Simulation summary

ZnPb3Sn2Te6 (space group C2/m)
functional: DFT-r2SCAN
average distance from the Zn site to its 6 nearest neighbors: 2.991 angstrom

CdZnH2O2F2 (space group Pm)
functional: DFT-r2SCAN
average distance from the Zn site to its 6 nearest neighbors: 2.109 angstrom

BaZn2Pb3S6 (space group C2/m)
functional: DFT-r2SCAN
average distance from the Zn site to its 6 nearest neighbors: 2.740 angstrom

zinc tantalate (ZnTa2O6) (space group C2/m)
functional: DFT-r2SCAN
average distance from the Zn site to its 6 nearest neighbors: 2.213 angstrom

HgZn2Pb3Te6 (space group C2/m)
functional: DFT-PBEsol
average distance from the Zn site to its 6 nearest neighbors: 2.882 angstrom